First-principles data

Compound; Space group; Case; Functional; Remark; Result
Ga8Te3Se5; P3m1; -; LDA; doubtful: it includes the strain energy of another functional's geometry; E_form -0.42 eV per atom
MnIrPt2; P4/mmm; point defect Cu(Ir), 1 out of 8; PBEsol; -; "a-axis lattice constant 3.817 angstrom; c-axis lattice parameter 3.865 angstrom; mean dopant-site bond length (CN = 12) 2.704 angstrom; per-atom volume change ΔV/V_0 -0.358 %"
MoRh3Zn2; P4/mmm; -; optB88-vdW; doubtful: it includes the strain energy of another functional's geometry; E_form -0.35 eV per atom
Zr2CuS4; I41/amd; -; optPBE-vdW; -; D(E) averaged from about 0.4 eV below to about 0.4 eV above E_F 0.403 states/eV per atom
Ta2CN; P-3m1; neutral Ta vacancy (next to 3 C and 3 N), 32-atom cell; optB88-vdW; -; D(E) averaged from about 0.4 eV below to about 0.4 eV above E_F 0.436 states/eV per atom
Ca2RuSi2; C2/m; (010) surface, 6.4 Å film; HSE06; -; theoretical bandgap 0.00 eV
VPd3Cu2; P4/mmm; -; LDA; doubtful: it includes the strain energy of another functional's geometry; E_form -0.14 eV per atom
SrIr4Zn8; C2/m; point defect N(i)[0], 26-atom supercell, elemental reference states; MS-PBEl; doubtful: it includes the strain energy of another functional's geometry; energy of formation 2.03 eV